DFT results

Cd3Mg2SSe4 in R3m by SevenNet-l3i5 (machine-learned potential) → formation energy from the elements -0.87 eV/atom
AlGaB3N5 in R3m by LDA → calculated VBM–CBM gap 2.44 eV